Computed values

## thermal ALD Ru on Ru(101̄1) (precursor Ru(C₆H₆)(CHD), reactant H₂), doses: 10 Pa for 2 s then 100 Pa for 10 s, with 5 s purges, chd: 1,3-cyclohexadiene
a mean-field microkinetic model on r2SCAN+rVV10//rev-vdW-DF2 (worse than guessing on published processes) results
remark: this model missed its lab check; the model has no sink for the precursor's carbon, so any that stays limits growth; no growth of Ru, with solid C favoured; that may be false, as this functional puts deposition too far uphill; a gap in growth may be false, as a full layer can jam in the model
net GPC (Ru, 200 °C): 0.00 atoms/nm²
net GPC (Ru, 300 °C): 0.0066 atoms/nm²